| Crystal | System | Functional | Remark | log10 of the upper limit to the rate constant in s⁻¹ at 300 °C in 100 Pa of N2 |
|---|---|---|---|---|
| the gas-phase reaction CH3C(CH2)CH3 → CH3C(CH2)CH2 + H | - | a collision-limit estimate on ωB97M-V//PBE0-D3(BJ) with Lindemann falloff | not checked against measurements | -16.1 |
| gas-phase reaction CH2ICHO → CH2CHO + I | - | a collision-limit estimate on CCSD(T)//PBE0-D3(BJ) with Lindemann falloff | not checked against measurements | -3.8 |
| the gas-phase reaction Al(Me-amd)Cl2 → Al(CH3NC(CH3)NCH2)Cl2 + H | Me-amd: N,N'-dimethylacetamidinate | a collision-limit estimate on PBE0-D3(BJ) with Lindemann falloff | not checked against measurements | -15.8 |
| gas-phase reaction Al(CH3)Cl2 → Al(CH3)Cl + Cl | - | a collision-limit estimate on r2SCAN-D4//PBE0-D3(BJ) with Lindemann falloff | not checked against measurements | -27.3 |
| gas-phase reaction NbCp(CO)4 → NbCp(CO)3 + CO | - | a collision-limit estimate on ωB97M-V//PBE0-D3(BJ) with Lindemann falloff | not checked against measurements; unsure, as CCSD(T) disagrees; a ground state's spin is unsure; the products need a change of spin | 5.0 |
| the gas-phase reaction NCCHO → NCCO + H | - | a collision-limit estimate on r2SCAN-D4//PBE0-D3(BJ) with Lindemann falloff | not checked against measurements | -18.1 |
| gas-phase reaction MoCp(CO)2(NO) → MoCp(CO)2 + NO | - | a collision-limit estimate on r2SCAN-D4//PBE0-D3(BJ) with Lindemann falloff | not checked against measurements; a ground state's spin is unsure | -14.7 |
| gas-phase reaction Al(iPr-amd)I2 → Al(CH3)I2 + CH3CH(CH3)NC(CH3)NCHCH3 | iPr-amd: N,N'-diisopropylacetamidinate | transition-state theory on r2SCAN-D4//PBE0-D3(BJ) with Lindemann falloff | the same calculation in ωB97M-V missed its lab check on main-group rates; the saddle lies below the separated products; a bond opens before this saddle, over an unknown barrier | -10.3 |
| the gas-phase reaction cyclo[C(CH3)(SiCl3)CHCHCHCH] → cyclo[C(SiCl3)CHCHCHCH] + CH3 | - | a collision-limit estimate on ωB97M(2)//PBE0-D3(BJ) with Lindemann falloff | not checked against measurements | -8.5 |
| gas-phase reaction WOI2 → WI2 + O | - | a collision-limit estimate on ωB97M-V//PBE0-D3(BJ) with Lindemann falloff | not checked against measurements | -50.6 |
| gas-phase reaction Al(N(CH3)2)2(CH3O) → Al(N(CH3)2)2 + CH3O | - | a collision-limit estimate on CCSD(T)//PBE0-D3(BJ) with Lindemann falloff | not checked against measurements | -25.3 |
| gas-phase reaction Rh(C2H4)2Cp → Rh(C2H4)Cp + C2H4 | - | a collision-limit estimate on ωB97M(2)//PBE0-D3(BJ) with Lindemann falloff | not checked against measurements | 1.7 |
| gas-phase reaction RhH(PF3)4 → Rh(PF3)4 + H | - | a collision-limit estimate on ωB97M-V//PBE0-D3(BJ) with Lindemann falloff | not checked against measurements | -11.5 |
| gas-phase reaction SiI3CH3 → CH3 + SiI3 | - | a collision-limit estimate on ωB97M(2)//PBE0-D3(BJ) with Lindemann falloff | not checked against measurements | -14.4 |
| the gas-phase reaction Ru(CH2CHCHCH2)(CO)3 → Ru(CO)3 + CH2CHCHCH2 | - | a collision-limit estimate on ωB97M-V//PBE0-D3(BJ) with Lindemann falloff | not checked against measurements | -4.4 |
| gas-phase reaction Zr(N(CH3)2)4 → Zr(CH3NCH2)(N(CH3)2)2 + HN(CH3)2 | - | transition-state theory on PBE0-D3(BJ) with Lindemann falloff | the same calculation in ωB97M-V missed its lab check on main-group rates; the saddle lies below the separated products | -2.3 |
| gas-phase reaction NbH3Cp2 → NbH2Cp2 + H | - | a collision-limit estimate on PBE0-D3(BJ) with Lindemann falloff | not checked against measurements | -5.4 |
| gas-phase reaction Mo(CH2CHCH2)4 → Mo(CH2CHCH2)3 + CH2CHCH2 | - | a collision-limit estimate on ωB97M-V//PBE0-D3(BJ) with Lindemann falloff | not checked against measurements; unsure, as CCSD(T) disagrees | 4.2 |
| gas-phase reaction Ru(EtCp)(dmpd) → Ru(cyclo[C(CH2)CHCHCHCH])(dmpd) + CH3 | dmpd: 2,4-dimethylpentadienyl | a collision-limit estimate on ωB97M-V//PBE0-D3(BJ) with Lindemann falloff | not checked against measurements | -11.9 |
| gas-phase reaction CHCCHCHCHO → CHCHCCH + HCO | - | a collision-limit estimate on PBE0-D3(BJ) with Lindemann falloff | not checked against measurements | -18.2 |
| gas-phase reaction MoOCl3 → MoCl3 + O | - | a collision-limit estimate on ωB97M(2)//PBE0-D3(BJ) with Lindemann falloff | not checked against measurements | -39.0 |
| the gas-phase reaction Si(CH3)3(N(C(CH3)(NCH3))(CH3)) → Si(CH3)3(NC(CH3)(NCH3)) + CH3 | - | a collision-limit estimate on ωB97M-V//PBE0-D3(BJ) with Lindemann falloff | not checked against measurements; a species has a lower, rearranged form | -11.1 |
| gas-phase reaction CH3CH2I → C2H5 + I | - | a collision-limit estimate on CCSD(T)//PBE0-D3(BJ) with Lindemann falloff | not checked against measurements | -5.8 |
| the gas-phase reaction CH3CHO → CH3 + HCO | - | a collision-limit estimate on PBE0-D3(BJ) with Lindemann falloff | not checked against measurements | -15.8 |